{"compound": "amorphous In-Ga-O with In:Ga = 3:1", "system": "O atom (neighbours Ga at 1.92 Å (which has 5 O), In at 2.08 Å (5 O), In at 2.11 Å (5 O)), defect-free, melt-quenched sample 1, broadened by 1 eV, energy scale aligned to the experimental peak of ZnO", "method": "r2SCAN with a full core hole", "remark": "such values missed their lab check; a learned potential made the glass", "O K-edge XANES onset energy at σ = 0.25 Mb [eV]": 531.60, "centre of gravity of the oxygen K-edge X-ray absorption spectrum over 528–548 eV [eV]": 538.30, "O K-edge NEXAFS peak position (1st of 4) [eV]": 533.0, "O K-edge NEXAFS peak energy (2nd peak out of 4) [eV]": 534.7, "hν at O K-edge XAS peak 3 of 4 [eV]": 538.4, "O K-edge XANES peak energy (peak 4 of 4) [eV]": 540.5}
{"compound": "amorphous oxide with a metal composition of In:Ga:Zn = 3:1:2", "system": "O atom (of those within 4 Å) whose 1s level changes most at an O vacancy (charge +2)", "method": "r2SCAN with a full core hole", "remark": "such values missed their lab check; a learned potential made the glass; some sites include a lasting rearrangement of the glass", "average oxygen K-edge X-ray absorption threshold of 16 sites, taken where the cross section reaches 0.25 Mb with 1 eV broadening and calibration against the measured peak of ZnO [eV]": 531.68, "lowest O K-edge XAS onset energy among 16 sites (at a cross section of 0.25 Mb, broadened by 1 eV, aligned to the experimental ZnO peak) [eV]": 530.54, "highest O K-edge XAS onset energy among 16 sites (at a cross section of 0.25 Mb, broadened by 1 eV, aligned to the experimental ZnO peak) [eV]": 532.68, "1σ spread in the O K-edge onset energy across 16 sites [eV]": 0.57, "centre of gravity of the oxygen K-edge absorption spectrum over 528–548 eV, with 1 eV broadening and calibration to the measured peak of ZnO, averaged across 16 sites [eV]": 538.42, "centroid energy Ec of the O K-edge X-ray absorption spectrum (integration window 528–548 eV, 1 eV broadening, measured ZnO peak as energy calibrant, smallest value for 16 sites) [eV]": 537.82}
{"compound": "amorphous In-Ga-Zn oxide (In:Ga:Zn = 10:1:1)", "system": "mean spectrum of 8 random O atoms, defect-free, quenched sample 4, 1 eV broadening, energy scale calibrated to ZnO's measured peak", "method": "LAK with a full core hole on r2SCAN geometries", "remark": "such values missed their lab check; a learned potential made the glass", "O K-edge XANES onset energy at σ = 0.25 Mb [eV]": 531.18, "centre of gravity of the oxygen K-edge X-ray absorption spectrum over 528–548 eV [eV]": 538.35, "O K-edge NEXAFS peak position (1st of 2) [eV]": 532.9, "O K-edge NEXAFS peak energy (2nd peak out of 2) [eV]": 538.1}
{"compound": "amorphous oxide with a metal composition of In:Ga:Zn = 1:1:2", "system": "O atom (neighbours Zn at 1.84 Å (which has 3 O), Zn at 1.95 Å (4 O), Zn at 2.16 Å (5 O), In at 2.21 Å (6 O)), defect-free, melt-quenched sample 1, broadened by 1 eV, energy scale aligned to the experimental peak of ZnO", "method": "r2SCAN with a full core hole", "remark": "such values missed their lab check; a learned potential made the glass", "O K-edge XANES onset energy at σ = 0.25 Mb [eV]": 531.82, "centre of gravity of the oxygen K-edge X-ray absorption spectrum over 528–548 eV [eV]": 538.70, "O K-edge NEXAFS peak position (1st of 3) [eV]": 534.0, "O K-edge NEXAFS peak energy (2nd peak out of 3) [eV]": 538.0, "hν at O K-edge XAS peak 3 of 3 [eV]": 544.0}
{"compound": "amorphous InGaZnO4 of low density (5.24 g/cm³)", "system": "O atom (neighbours Zn at 1.97 Å (which has 4 O), In at 2.07 Å (6 O), In at 2.14 Å (5 O)), defect-free, quenched sample 3, 1 eV broadening, energy scale calibrated to ZnO's measured peak", "method": "LAK with a full core hole on r2SCAN geometries", "remark": "such values missed their lab check; a learned potential made the glass", "O K-edge XANES onset energy at σ = 0.25 Mb [eV]": 530.90, "centre of gravity of the oxygen K-edge X-ray absorption spectrum over 528–548 eV [eV]": 538.42, "O K-edge NEXAFS peak position (1st of 5) [eV]": 532.3, "O K-edge NEXAFS peak energy (2nd peak out of 5) [eV]": 537.6, "hν at O K-edge XAS peak 3 of 5 [eV]": 542.2, "O K-edge XANES peak energy (peak 4 of 5) [eV]": 544.7}
{"compound": "amorphous oxide with a metal composition of In:Ga:Zn = 1:3:2", "system": "O atom (neighbours Ga at 1.79 Å (which has 4 O), Zn at 1.93 Å (5 O), Zn at 1.94 Å (4 O)), defect-free, melt-quenched sample 2, broadened by 1 eV, energy scale aligned to the experimental peak of ZnO", "method": "r2SCAN with half a core hole", "remark": "such values missed their lab check; a learned potential made the glass", "O K-edge XANES onset energy at σ = 0.25 Mb [eV]": 532.01, "centre of gravity of the oxygen K-edge X-ray absorption spectrum over 528–548 eV [eV]": 539.06, "O K-edge NEXAFS peak position (1st of 2) [eV]": 536.5, "O K-edge NEXAFS peak energy (2nd peak out of 2) [eV]": 538.3}
{"compound": "amorphous In-Ga-O with In:Ga = 1:1", "system": "O atom (neighbours Ga at 1.89 Å (which has 4 O), Ga at 1.91 Å (4 O), In at 2.40 Å (5 O)), quench 1, defect-free, rearranged to lower energy, 1 eV broadening, energies calibrated to expt. ZnO peak", "method": "r2SCAN with half a core hole", "remark": "such values missed their lab check; a learned potential made the glass", "O K-edge XANES onset energy at σ = 0.25 Mb [eV]": 531.98, "centre of gravity of the oxygen K-edge X-ray absorption spectrum over 528–548 eV [eV]": 538.73, "O K-edge NEXAFS peak position (1st of 3) [eV]": 534.6, "O K-edge NEXAFS peak energy (2nd peak out of 3) [eV]": 536.6, "hν at O K-edge XAS peak 3 of 3 [eV]": 539.3}
{"compound": "In2O3 in the amorphous phase", "system": "O atom (neighbours In at 2.09 Å (which has 5 O), In at 2.12 Å (5 O), In at 2.21 Å (6 O)), defect-free, melt-quenched sample 3, broadened by 1 eV, energy scale aligned to the experimental peak of ZnO", "method": "r2SCAN with half a core hole", "remark": "such values missed their lab check; a learned potential made the glass", "O K-edge XANES onset energy at σ = 0.25 Mb [eV]": 530.61, "centre of gravity of the oxygen K-edge X-ray absorption spectrum over 528–548 eV [eV]": 537.81, "O K-edge NEXAFS peak position (1st of 2) [eV]": 533.4, "O K-edge NEXAFS peak energy (2nd peak out of 2) [eV]": 536.0}
{"compound": "amorphous oxide with a metal composition of In:Ga:Zn = 1:2:1", "system": "O atom (neighbours Ga at 2.00 Å (which has 5 O), Zn at 2.10 Å (5 O), In at 2.11 Å (5 O), In at 2.12 Å (5 O)), defect-free, melt-quenched sample 2, broadened by 1 eV, energy scale aligned to the experimental peak of ZnO", "method": "r2SCAN with a full core hole", "remark": "such values missed their lab check; a learned potential made the glass", "O K-edge XANES onset energy at σ = 0.25 Mb [eV]": 531.65, "centre of gravity of the oxygen K-edge X-ray absorption spectrum over 528–548 eV [eV]": 538.81, "O K-edge NEXAFS peak position (1st of 4) [eV]": 535.0, "O K-edge NEXAFS peak energy (2nd peak out of 4) [eV]": 537.1, "hν at O K-edge XAS peak 3 of 4 [eV]": 540.5, "O K-edge XANES peak energy (peak 4 of 4) [eV]": 544.4}
{"compound": "amorphous oxide with a metal composition of In:Ga:Zn = 2:1:1", "system": "O atom (neighbours Ga at 1.81 Å (which has 4 O), Zn at 1.93 Å (4 O), In at 2.12 Å (6 O)), quench 4, defect-free, rearranged to lower energy, 1 eV broadening, energies calibrated to expt. ZnO peak", "method": "LAK with a full core hole on r2SCAN geometries", "remark": "such values missed their lab check; a learned potential made the glass", "O K-edge XANES onset energy at σ = 0.25 Mb [eV]": 531.89, "centre of gravity of the oxygen K-edge X-ray absorption spectrum over 528–548 eV [eV]": 538.40, "O K-edge NEXAFS peak position (1st of 3) [eV]": 534.1, "O K-edge NEXAFS peak energy (2nd peak out of 3) [eV]": 538.6, "hν at O K-edge XAS peak 3 of 3 [eV]": 543.3}
{"compound": "amorphous oxide with a metal composition of In:Ga:Zn = 1:1:4", "system": "O atom (of a hydroxyl; neighbours Zn at 2.01 Å (which has 4 O), Zn at 2.09 Å (5 O), In at 2.21 Å (6 O); H at 0.974 Å; 0.97 Å from the defect) at interstitial H (charge +1; as a hydroxyl; nearest metals Zn at 2.3 Å, Zn at 2.5 Å, Zn at 2.5 Å, In at 2.6 Å and Ga at 2.7 Å), 1 eV line broadening, absolute energy scale set by the measured peak of ZnO", "method": "r2SCAN with half a core hole", "remark": "such values missed their lab check; a learned potential made the glass", "O K-edge XANES onset energy at σ = 0.25 Mb [eV]": 533.72, "centre of gravity of the oxygen K-edge X-ray absorption spectrum over 528–548 eV [eV]": 540.08, "O K-edge NEXAFS peak position (1st of 3) [eV]": 537.6, "O K-edge NEXAFS peak energy (2nd peak out of 3) [eV]": 539.4, "hν at O K-edge XAS peak 3 of 3 [eV]": 545.0}
{"compound": "amorphous oxide with a metal composition of In:Ga:Zn = 2:2:1", "system": "O atom (of a hydroxyl; neighbours Ga at 1.96 Å (which has 5 O), In at 2.37 Å (5 O), In at 2.40 Å (6 O); H at 0.976 Å; 0.98 Å from the defect) at interstitial H (charge +1; as a hydroxyl; nearest metals Ga at 2.4 Å, In at 2.6 Å, In at 2.7 Å, In at 3.0 Å and Ga at 3.3 Å), 1 eV line broadening, absolute energy scale set by the measured peak of ZnO", "method": "r2SCAN with a full core hole", "remark": "such values missed their lab check; a learned potential made the glass; includes a lasting rearrangement of the glass", "O K-edge XANES onset energy at σ = 0.25 Mb [eV]": 533.56, "centre of gravity of the oxygen K-edge X-ray absorption spectrum over 528–548 eV [eV]": 539.33, "O K-edge NEXAFS peak position (1st of 3) [eV]": 536.5, "O K-edge NEXAFS peak energy (2nd peak out of 3) [eV]": 540.3, "hν at O K-edge XAS peak 3 of 3 [eV]": 546.0}
{"compound": "amorphous In-Zn-O with In:Zn = 1:1", "system": "O atom (neighbours Zn at 1.93 Å (which has 5 O), In at 1.99 Å (5 O), In at 2.11 Å (6 O)), defect-free, melt-quenched sample 3, broadened by 1 eV, energy scale aligned to the experimental peak of ZnO", "method": "r2SCAN with a full core hole", "remark": "such values missed their lab check; a learned potential made the glass", "O K-edge XANES onset energy at σ = 0.25 Mb [eV]": 531.39, "centre of gravity of the oxygen K-edge X-ray absorption spectrum over 528–548 eV [eV]": 538.45, "O K-edge NEXAFS peak position (1st of 4) [eV]": 533.8, "O K-edge NEXAFS peak energy (2nd peak out of 4) [eV]": 537.1, "hν at O K-edge XAS peak 3 of 4 [eV]": 541.0, "O K-edge XANES peak energy (peak 4 of 4) [eV]": 546.9}
{"compound": "amorphous oxide with a metal composition of In:Ga:Zn = 1:3:6", "system": "O atom (neighbours Ga at 1.84 Å (which has 4 O), Ga at 1.87 Å (4 O), Zn at 2.01 Å (5 O)), defect-free, melt-quenched sample 1, broadened by 1 eV, energy scale aligned to the experimental peak of ZnO", "method": "r2SCAN with a full core hole", "remark": "such values missed their lab check; a learned potential made the glass", "O K-edge XANES onset energy at σ = 0.25 Mb [eV]": 532.37, "centre of gravity of the oxygen K-edge X-ray absorption spectrum over 528–548 eV [eV]": 538.78, "O K-edge NEXAFS peak position (1st of 4) [eV]": 534.6, "O K-edge NEXAFS peak energy (2nd peak out of 4) [eV]": 537.3, "hν at O K-edge XAS peak 3 of 4 [eV]": 539.6, "O K-edge XANES peak energy (peak 4 of 4) [eV]": 543.3}
{"compound": "amorphous oxide with a metal composition of In:Ga:Zn = 5:1:6", "system": "O atom (neighbours Ga at 1.94 Å (which has 5 O), Zn at 1.99 Å (5 O), In at 2.07 Å (6 O), In at 2.20 Å (5 O)), quench 3, defect-free, rearranged to lower energy, 1 eV broadening, energies calibrated to expt. ZnO peak", "method": "r2SCAN with half a core hole", "remark": "such values missed their lab check; a learned potential made the glass", "O K-edge XANES onset energy at σ = 0.25 Mb [eV]": 532.07, "centre of gravity of the oxygen K-edge X-ray absorption spectrum over 528–548 eV [eV]": 538.93, "O K-edge NEXAFS peak position (1st of 2) [eV]": 534.0, "O K-edge NEXAFS peak energy (2nd peak out of 2) [eV]": 538.2}
{"compound": "amorphous oxide with a metal composition of In:Ga:Zn = 5:1:3", "system": "O atom (neighbours Ga at 1.84 Å (which has 5 O), In at 2.10 Å (5 O), In at 2.11 Å (5 O)), defect-free, melt-quenched sample 4, broadened by 1 eV, energy scale aligned to the experimental peak of ZnO", "method": "r2SCAN with half a core hole", "remark": "such values missed their lab check; a learned potential made the glass", "O K-edge XANES onset energy at σ = 0.25 Mb [eV]": 531.85, "centre of gravity of the oxygen K-edge X-ray absorption spectrum over 528–548 eV [eV]": 538.74, "O K-edge NEXAFS peak position (1st of 3) [eV]": 533.1, "O K-edge NEXAFS peak energy (2nd peak out of 3) [eV]": 535.1, "hν at O K-edge XAS peak 3 of 3 [eV]": 537.9}
{"compound": "amorphous In-Zn oxide (In:Zn = 1:3)", "system": "O atom (neighbours Zn at 1.92 Å (which has 4 O), In at 2.23 Å (6 O), In at 2.24 Å (5 O), In at 2.38 Å (6 O)), defect-free, quenched sample 2, 1 eV broadening, energy scale calibrated to ZnO's measured peak", "method": "r2SCAN with half a core hole", "remark": "such values missed their lab check; a learned potential made the glass", "O K-edge XANES onset energy at σ = 0.25 Mb [eV]": 531.34, "centre of gravity of the oxygen K-edge X-ray absorption spectrum over 528–548 eV [eV]": 538.15, "O K-edge NEXAFS peak position (1st of 2) [eV]": 533.3, "O K-edge NEXAFS peak energy (2nd peak out of 2) [eV]": 538.1}
{"compound": "amorphous oxide with a metal composition of In:Ga:Zn = 4:2:3", "system": "O atom (neighbours Ga at 1.82 Å (which has 4 O), Zn at 1.95 Å (4 O), In at 2.23 Å (5 O)), defect-free, melt-quenched sample 2, broadened by 1 eV, energy scale aligned to the experimental peak of ZnO", "method": "LAK with a full core hole on r2SCAN geometries", "remark": "such values missed their lab check; a learned potential made the glass", "O K-edge XANES onset energy at σ = 0.25 Mb [eV]": 531.82, "centre of gravity of the oxygen K-edge X-ray absorption spectrum over 528–548 eV [eV]": 538.45, "O K-edge NEXAFS peak position (1st of 3) [eV]": 535.0, "O K-edge NEXAFS peak energy (2nd peak out of 3) [eV]": 540.0, "hν at O K-edge XAS peak 3 of 3 [eV]": 543.4}
{"compound": "amorphous In-Ga-Zn oxide (In:Ga:Zn = 4:1:1)", "system": "O atom (neighbours In at 2.06 Å (which has 4 O), Ga at 2.14 Å (5 O), In at 2.19 Å (5 O), Zn at 2.28 Å (5 O); 2.59 Å from the defect) at an O vacancy (charge +2; the missing O was bonded to 3 In and 1 Ga; nearest metals In at 2.2 Å, In at 2.4 Å, Ga at 2.6 Å, In at 2.8 Å and In at 3.8 Å), 1 eV broadening, energy scale calibrated to ZnO's measured peak", "method": "r2SCAN with a full core hole", "remark": "such values missed their lab check; a learned potential made the glass", "O K-edge XANES onset energy at σ = 0.25 Mb [eV]": 530.23, "centre of gravity of the oxygen K-edge X-ray absorption spectrum over 528–548 eV [eV]": 538.10, "O K-edge NEXAFS peak position (1st of 5) [eV]": 530.7, "O K-edge NEXAFS peak energy (2nd peak out of 5) [eV]": 534.3, "hν at O K-edge XAS peak 3 of 5 [eV]": 536.5, "O K-edge XANES peak energy (peak 4 of 5) [eV]": 539.6}
{"compound": "amorphous In-Ga-Zn oxide (In:Ga:Zn = 2:1:2)", "system": "O atom (neighbours Zn at 1.98 Å (which has 4 O), In at 2.05 Å (4 O), Zn at 2.10 Å (4 O), In at 2.12 Å (6 O)), defect-free, quenched sample 2, 1 eV broadening, energy scale calibrated to ZnO's measured peak", "method": "r2SCAN with half a core hole", "remark": "such values missed their lab check; a learned potential made the glass", "O K-edge XANES onset energy at σ = 0.25 Mb [eV]": 531.41, "centre of gravity of the oxygen K-edge X-ray absorption spectrum over 528–548 eV [eV]": 539.04, "O K-edge NEXAFS peak position (1st of 3) [eV]": 534.0, "O K-edge NEXAFS peak energy (2nd peak out of 3) [eV]": 537.6, "hν at O K-edge XAS peak 3 of 3 [eV]": 540.2}
{"compound": "amorphous In-Ga-Zn oxide (In:Ga:Zn = 3:1:1)", "system": "O atom (neighbours Ga at 1.84 Å (which has 4 O), Zn at 2.04 Å (4 O), Zn at 2.07 Å (5 O), In at 2.15 Å (6 O)), defect-free, quenched sample 2, 1 eV broadening, energy scale calibrated to ZnO's measured peak", "method": "LAK with a full core hole on r2SCAN geometries", "remark": "such values missed their lab check; a learned potential made the glass", "O K-edge XANES onset energy at σ = 0.25 Mb [eV]": 532.73, "centre of gravity of the oxygen K-edge X-ray absorption spectrum over 528–548 eV [eV]": 538.59, "O K-edge NEXAFS peak position (1st of 3) [eV]": 535.0, "O K-edge NEXAFS peak energy (2nd peak out of 3) [eV]": 537.9, "hν at O K-edge XAS peak 3 of 3 [eV]": 544.6}